{"compound": "clean (-111)-oriented monoclinic HfO2 surface", "system": "surface O atom (bonded to 3 Hf, and to Hf of the adsorbate; 0.3 Å below the adsorbate-free surface's top heavy atom) beside intact adsorbed HfI4, adsorbate coverage of 0.76 per nm²", "method": "r2SCAN on r2SCAN+rVV10 geometries", "Bader charge of O (ground state) [e]": -1.34, "Bader charge of O (with the core hole, counting its charge) [e]": -0.83}
{"compound": "α-cristobalite SiO2 (101) with silanol number αOH = 4.9 nm⁻² (single silanols)", "system": "surface O atom (bonded to Si, and to V of the adsorbate; level with the adsorbate-free surface's top heavy atom) beside the adsorbed product of the step O-VOCl2* + H → O-VOCl* + HCl (earlier: VOCl3 binds at O-H and loses Cl as HCl), adsorbate coverage of 0.61 per nm²", "method": "r2SCAN on r2SCAN+rVV10 geometries", "remark": "the product may have lower forms", "Bader charge of O (ground state) [e]": -1.38, "Bader charge of O (with the core hole, counting its charge) [e]": -0.81}
{"compound": "monoclinic ZrO2", "space_group": "P21/c", "system": "C on O's site next to Y on Zr's site, charge +3, on the O site with 3 Zr at 2.05 to 2.16 Å, atom: O with 1 C at 1.30 Å, 2 Zr at 2.27 to 2.57 Å and 1 Y at 2.29 Å, 1.3 Å from the defect", "method": "r2SCAN", "Bader charge of O (ground state) [e]": -1.32, "change in the Bader charge of O (from the perfect crystal) [e]": -0.02}
{"compound": "A-type La2O3", "system": "Y atom occupying a La lattice site next to an Y atom occupying a La lattice site (Y_La–Y_La), in the q = 0 charge state", "method": "r2SCAN", "Bader charge of O (mean over 2 atoms 1.4 Å from the defect's centre) [e]": -1.39, "Bader charge of O (mean over 4 atoms 3.0 Å from the defect's centre) [e]": -1.39, "Bader charge of La (mean over 2 atoms 3.3 Å from the defect's centre) [e]": 2.08, "Bader charge of O (mean over 4 atoms 3.5 Å from the defect's centre) [e]": -1.45, "Bader charge of La (mean over 2 atoms 4.3 Å from the defect's centre) [e]": 2.09, "Bader charge of O (one atom 4.5 Å from the defect's centre) [e]": -1.45}